Simulation summary

With TASK on r²SCAN geometries, we obtain for F-43m 3C-SiC with Sb impurities filling 3.7% of the Si sites (N_Sb = 1.8×10²¹ cm⁻³) (periodic neutral impurities, r2SCAN lattice of the undoped host, spin-orbit coupling neglected) (remark: the same calculation in HSE06 missed its lab check) a computed doped-minus-undoped band gap difference using the host-like band edges of -0.068 eV.
With LAK on r²SCAN geometries, we obtain for crystalline silicon (Fd-3m) with 7.7×10²⁰ cm⁻³ of indium impurities occupying 1.56% of the lattice sites (periodic neutral impurities, r2SCAN lattice of the undoped host, spin-orbit coupling neglected) (remark: the same calculation in HSE06 missed its lab check) a computed doped-minus-undoped band gap difference using the host-like band edges of -0.170 eV.
With r2SCAN meta-GGA, we obtain for crystalline germanium (Fd-3m) with 3.4×10²⁰ cm⁻³ of bismuth impurities occupying 0.781% of the lattice sites (periodic dopants in the neutral charge state, undoped r2SCAN lattice vectors, spin-orbit effects omitted, bottom of the conduction band taken at L) (remark: the same calculation in HSE06 missed its lab check; the band edge that is followed isn't the host's outermost in this method) a computed doped-minus-undoped band gap difference using the host-like band edges of -0.024 eV.
Calculations on crystalline silicon (Fd-3m) with 7.7×10²⁰ cm⁻³ of bismuth impurities occupying 1.56% of the lattice sites (periodic neutral impurities, r2SCAN lattice of the undoped host, spin-orbit coupling neglected) with HSE06 on r²SCAN geometries (remark: this method missed its lab check) yield a computed doped-minus-undoped band gap difference using the host-like band edges of -0.082 eV.